Formula & Symmetry & Method & Remark & Result \\
\hline
NiCuZn2 & I4/mmm & r2SCAN & - & ΔE_f -0.2 eV per atom \\
BaCu2O2 & I-42d & r2SCAN & - & calculated density 5.00 g/cm^3; energy above the convex hull of competing phases 45 meV/atom; atomisation energy per atom 4.55 eV per atom \\
monoclinic FeVF8 & C2/m & r2SCAN+U & - & atomic volume 15 Å³ per atom \\
monoclinic Dy2CoCrO6 & P21/c & BEEF-vdW & 4f moments left out & highest magnetic moment on any atom 2.29 μB; magnetisation μ_0M 0.00 T; min(E_non-FM) − E_FM -15 meV per magnetic atom \\